We ran r2SCAN+rVV10 on Na3(OH)Te (R3m) and found that its formation energy is -1.29 eV/atom.
When KBaMg3As3 (P4/nmm) is calculated with r2SCAN+rVV10, the shear elastic modulus is 21 GPa and the Young modulus is 54 GPa.